Simulation summary

Formula	Space group	Functional	Calculated lowest direct band-gap energy E_dir [eV]
SrAs3	C2/m	r²SCAN	0.851